B<sub>2</sub>Co<sub>2</sub>In (Cmmm) by rVV10 (remark: doubtful: it includes the strain energy of another functional's geometry) -> formation energy per atom 0.00 eV atom⁻¹
ordered Ga<sub>0.6</sub>Al<sub>0.4</sub>As<sub>0.2</sub>Sb<sub>0.8</sub> (Imm2) by r²SCAN-L -> average volume per atom 27.9 Å³/atom